DFT results

Task: estimate the DFT (PBEsol) result for the Sc-Ni compound ScNi2 (Fd-3m) (at p = 2.5 GPa) (remark: without LO-TO splitting).
Answer: highest Γ-point phonon frequency 351 cm^-1

Q: What does PET-OMat-S (machine-learned potential) give for the sodium rhenium hydride Na3ReH6 (Fm-3m) (remark: without LO-TO splitting)?
A: The highest Γ-point phonon frequency is 2019 cm^-1.

Q: What does DFT (PBEsol) give for the platinum zinc silicide Pt5ZnSi (P4/mmm) (remark: without LO-TO splitting)?
A: The highest Γ-point phonon frequency is 384 cm^-1.

Q: What does EAM (force field) give for the Ta-W-Al compound TaW6Al (R-3m) (remark: without LO-TO splitting)?
A: The highest Γ-point phonon frequency is 294 cm^-1.

Task: estimate the DFT (PBEsol) result for the Sr-Mg-Ag-Bi compound Sr3Mg2Ag2Bi4 (P-3m1) (remark: without LO-TO splitting).
Answer: highest Γ-point phonon frequency 226 cm^-1

Task: estimate the PET-MAD-S 1.6+D3(BJ) (machine-learned potential) result for the Cs-Mg-Cd-Pb compound Cs4MgCdPb2 (C2/m) (remark: without LO-TO splitting).
Answer: highest Γ-point phonon frequency 276 cm^-1

Task: estimate the r²SCAN+D3(BJ) result for C5H5Br5 (P21/c) (remark: without LO-TO splitting).
Answer: highest Γ-point phonon frequency 3155 cm^-1

Task: estimate the PET-OMat-S (machine-learned potential) result for BaCo2Pb2 (I4/mmm) (remark: without LO-TO splitting).
Answer: highest Γ-point phonon frequency 195 cm^-1